[r2SCAN] Ca3Cu4Ga4 in I-43m, Zn substituting for Cu, 1 in 16: near-Fermi-level density of states (DOS, window half-width ≈ 0.4 eV) = 0.407 states/eV per atom
[HSE06] tetragonal Ca2MgCu4 in I4/mcm, No. 140, scandium substitutional on magnesium, sublattice concentration 1/4: near-Fermi-level density of states (DOS, window half-width ≈ 0.4 eV) = 0.442 states/eV per atom
[optPBE-vdW] orthorhombic Au2Cu in Pnma, No. 62: near-Fermi-level density of states (DOS, window half-width ≈ 0.4 eV) = 0.304 states/eV per atom
[SG4] orthorhombic Rh2B in Pnma, No. 62: near-Fermi-level density of states (DOS, window half-width ≈ 0.4 eV) = 0.759 states/eV per atom
[r2SCAN] L12 TiRh3, gallium substitutional on titanium, sublattice concentration 1/8: near-Fermi-level density of states (DOS, window half-width ≈ 0.4 eV) = 0.819 states/eV per atom
[HSE06] Ca3Rh8In in R3m, Pt substituting for Rh (site 2 of 4), 1 in 32: near-Fermi-level density of states (DOS, window half-width ≈ 0.4 eV) = 0.593 states/eV per atom
[HISS] rhombohedral AuIn2Sn2Sb in R-3m, No. 166 (remark: doubtful): near-Fermi-level density of states (DOS, window half-width ≈ 0.4 eV) = 0.426 states/eV per atom
[HSE06] trigonal TaNb2SiC4 in P3m1, No. 156, neutral tantalum-on-silicon antisite, 32-atom host supercell: near-Fermi-level density of states (DOS, window half-width ≈ 0.4 eV) = 0.309 states/eV per atom
[PBEsol] trigonal KV2Br6 in P-31m, No. 162: near-Fermi-level density of states (DOS, window half-width ≈ 0.4 eV) = 0.688 states/eV per atom, spin polarization near the Fermi level = 100 %, largest local spin magnetic moment μ_spin = 2.179 μ_B
[r2SCAN] hexagonal Sc5Te3 in P63/mcm, No. 193: near-Fermi-level density of states (DOS, window half-width ≈ 0.4 eV) = 0.805 states/eV per atom
[PBEsol] tetragonal NbRu3 in I4/mmm, No. 139: near-Fermi-level density of states (DOS, window half-width ≈ 0.4 eV) = 1.064 states/eV per atom
[HSE06] tetragonal Ca3YIn12 in P4/mmm, No. 123, neutral indium monovacancy (site 2 of 5), 32-atom host supercell: near-Fermi-level density of states (DOS, window half-width ≈ 0.4 eV) = 0.400 states/eV per atom
[r2SCAN] orthorhombic Ca2Rh4Sn3Sb in C222, No. 21: near-Fermi-level density of states (DOS, window half-width ≈ 0.4 eV) = 0.479 states/eV per atom
[HSE12s] tetragonal Sr2TiPd3As4 in P-4m2, No. 115, barium substitutional on strontium, Ba doping level: 10%: near-Fermi-level density of states (DOS, window half-width ≈ 0.4 eV) = 0.295 states/eV per atom
[LDA] orthorhombic Ti2CoIr3 in Pmn21, No. 31: near-Fermi-level density of states (DOS, window half-width ≈ 0.4 eV) = 0.794 states/eV per atom
[HSE06] orthorhombic CaLaPdCu in Amm2, No. 38, barium substitutional on lanthanum, sublattice concentration 1/6: near-Fermi-level density of states (DOS, window half-width ≈ 0.4 eV) = 0.546 states/eV per atom
[PBEsol] tetragonal ordered Zr2.5Ti0.5Si2 in P4/m, No. 83: near-Fermi-level density of states (DOS, window half-width ≈ 0.4 eV) = 0.761 states/eV per atom, energy of mixing ΔE_mix (reference states: Ti3Si2 and Zr3Si2, both in space group P4/mbm) = 3.888 meV atom⁻¹
[SCAN+rVV10] rhombohedral Al8AsP3Sb4 in R-3m, No. 166: near-Fermi-level density of states (DOS, window half-width ≈ 0.4 eV) = 0.328 states/eV per atom
[OFR2] tetragonal Pt6CuIn in P4/mmm, No. 123, neutral platinum monovacancy (next to 4 Cu and 8 Pt), 32-atom host supercell (remark: doubtful: the average over energy may be far from the value at the Fermi level itself, and can even change the other way): near-Fermi-level density of states (DOS, window half-width ≈ 0.4 eV) = 0.837 states/eV per atom
[r2SCAN] SrCuSi3 in I4mm, neutral Sr vacancy, 25-atom cell: near-Fermi-level density of states (DOS, window half-width ≈ 0.4 eV) = 0.270 states/eV per atom
[r2SCAN] hexagonal Mg15Sb in P-6m2, No. 187, silver substitutional on magnesium (site 2 of 5), sublattice concentration 1/45: near-Fermi-level density of states (DOS, window half-width ≈ 0.4 eV) = 0.360 states/eV per atom
[r2SCAN] Se in Pm-3m, P substituting for Se, 1 in 32: near-Fermi-level density of states (DOS, window half-width ≈ 0.4 eV) = 0.514 states/eV per atom
[r2SCAN+SOC] tetragonal Y6Au4AlGa in I4/mmm, No. 139: near-Fermi-level density of states (DOS, window half-width ≈ 0.4 eV) = 0.525 states/eV per atom
[HSE06] rhombohedral Y8C3NS4 in R-3m, No. 166: near-Fermi-level density of states (DOS, window half-width ≈ 0.4 eV) = 0.127 states/eV per atom